First-principles data

1. InGaAl4N3P3 [Cm], -1.5% uniaxial strain along [100]: r²SCAN volume per atom 16 Å^3/atom